With r2SCAN, we obtain for CsTlTe in P3m1 a volume per atom of 46.2 Å³ per atom.

Calculations on the (10-10) surface of Ca3Pd2Ga3Ge in P-62m (12.6 Å film) with HSE12 yield a calculated bandgap of 0.00 eV.

With r2SCAN+rVV10, we obtain for Hf₂NiCu₃Ga₂ in P3m1 a volume per atom of 14.5 Å³ per atom.

With HISS, we obtain for Fe4ZnGa in C2/m a net magnetization of 1.78 μB per atom.

Calculations on La₃Zn₂Ga in Cmmm with r2SCAN+D3(BJ) yield a volume per atom of 26.1 Å³ per atom.

Calculations on a (001) slab of Ni₄Al (with a thickness of about 7 Å) with HSE06 (remark: doubtful: a missing or small moment may come from starting with too little spin, or none) yield an electronic DOS in a window of about ±0.2 eV centered on the Fermi energy of 0.595 states/eV per atom.

With r2SCAN+rVV10, we obtain for the neutral Co self-interstitial in BaCoS₂O₈ in C2/m (36-atom host supercell, chemical potentials taken from the elemental phases) (remark: doubtful: it includes the strain energy of another functional's geometry) a defect formation enthalpy ΔHf of 3.14 eV.

With r2SCAN, we obtain for a substitutional Pd impurity at the Rh site in Ca₂Rh₃P in R3̄m (substituted fraction x = 1/12) a substitution energy E_sub of -0.17 eV.